DFT results

## tetragonal AgBiF₄ (space group P4/mmm)
r2SCAN+rVV10 results
heat of formation: -2.14 eV per atom

## orthorhombic NbRhP (space group Pnma)
r2SCAN+rVV10 results
heat of formation: -0.99 eV per atom

## trigonal PtAl₃₅N₃₆ (space group P3m1)
DFT-r2SCAN results
heat of formation: -1.52 eV per atom

## rhombohedral InSi₆Te₈ (space group R3̄)
r2SCAN+rVV10 results
heat of formation: 0.10 eV per atom

## monoclinic Lu₂MgTe₄ (space group P2/m)
r2SCAN+rVV10 results
heat of formation: -1.36 eV per atom

## rhombohedral Pd₃S₂ (space group R32)
DFT-r2SCAN results
heat of formation: -0.28 eV per atom

## monoclinic AgIn₃As₂Te₂ (space group C2)
HSE06+D3 results
heat of formation: -0.25 eV per atom

## orthorhombic Sr₂Mn₂O₅ (space group Pbam)
r2SCAN+U results
heat of formation: -2.61 eV per atom

## MgZn2-type ScFe₂
DFT-r2SCAN results
heat of formation: -0.15 eV per atom

## SmPt4Al6 (space group P-6m2)
DFT-r2SCAN results
heat of formation: -1.11 eV per atom

## triclinic K₂MgWO₂(PO₄)₂ (space group P1)
DFT-r2SCAN results
heat of formation: -2.57 eV per atom

## WO2F2 (space group Pmc21)
HSE06+D3 results
heat of formation: -2.34 eV per atom

## Sr3Ni2In3 (space group Cmcm), no spin
DFT-r2SCAN results
heat of formation: -0.33 eV per atom

## orthorhombic Nb₁₂AlSn₃ (space group Pmmm)
DFT-r2SCAN results
heat of formation: -0.22 eV per atom

## Mg8CdBe7Te16 (space group I-4)
HSEsol results
heat of formation: -0.72 eV per atom

## cubic NaMg₃₁Ge₁₆ (space group I4̄3m)
B3LYP results
heat of formation: -0.40 eV per atom

## monoclinic ScMoO₂ (space group P2₁/m), ISPIN = 1
DFT-r2SCAN results
heat of formation: -2.60 eV per atom

## tetragonal LiMg₂ (space group I4/mmm)
DFT-r2SCAN results
heat of formation: -0.06 eV per atom

## La2AgN (space group Cmcm)
DFT-r2SCAN results
heat of formation: -0.88 eV per atom

## monoclinic Zr₉C₄O₂ (space group C2/m)
DFT-r2SCAN results
heat of formation: -1.31 eV per atom

## tetradymite-type Bi₂Te₂Se
r2SCAN+rVV10 results
heat of formation: -0.34 eV per atom
measured: formation enthalpy -112 kJ/mol

## 4H hexagonal perovskite barium rhodate
DFT-r2SCAN results
heat of formation: -1.85 eV per atom

## monoclinic Sc₈Ni₇CuP₈H (space group Pm), ISPIN = 1
DFT-r2SCAN results
heat of formation: -1.17 eV per atom

## monoclinic Mg₃₁Ru₃₂AlP₃₂ (space group Cm)
DFT-r2SCAN results
heat of formation: -0.69 eV per atom

## TlAlS (space group P31m)
r2SCAN+rVV10 results
heat of formation: -0.45 eV per atom

## orthorhombic Hf₃Zr₆N (space group Cmc2₁)
DFT-r2SCAN results
heat of formation: -0.41 eV per atom

## tetragonal Cu₃GeTe₄ (space group I4̄2m)
r2SCAN+rVV10 results
heat of formation: -0.12 eV per atom

## LuTa3O9 (space group P21/m)
r2SCAN+rVV10 results
heat of formation: -3.34 eV per atom

## orthorhombic Sc₂Ni₄Ga₃ (space group Cmce)
DFT-r2SCAN results
heat of formation: -0.56 eV per atom

## tetragonal CuIn₂AsTe₂ (space group I4̄m2)
r2SCAN+rVV10 results
heat of formation: -0.34 eV per atom

## monoclinic MnZr₂N₃ (space group C2/m)
DFT-r2SCAN results
heat of formation: -1.49 eV per atom

## monoclinic Pb₂SiSe₄ (space group P2₁/c)
r2SCAN+rVV10 results
heat of formation: -0.61 eV per atom